Calculated properties

* Ti (P63/mmc), Sn on Ti's site at the top of the slip by 1/3[-12-10] on (10-10): r2SCAN (remark: this method probably overstates the magnetism) distance from Sn to its nearest atom (on the site nearest the fault plane) 2.824 Å, distance from Sn to its nearest atom (far from the fault) 2.896 Å